First-principles data

Experiment gives BaSe2 (ThC2 type, C2/c) a density of 4.94 g/cm³ (X-ray diffraction). With r2SCAN+rVV10, we obtain for BaSe2 in C2221 a density of 4.96 g/cc, an energy relative to competing phases of 11 meV atom⁻¹ and a cohesive energy Ec of 4.18 eV per atom. Calculations on MgAl2SiP4 in I-42m with r2SCAN+rVV10 yield a density of 2.32 g/cc, an energy relative to competing phases of 8 meV atom⁻¹ and a cohesive energy Ec of 4.15 eV per atom.